Simulation summary

* Mg$_{2}$In$_{5}$Bi$_{5}$ (space group C2/m, no. 12): r²SCAN+rVV10 interband ε2 (3 eV) 13, interband ε2 (5 eV) 4.2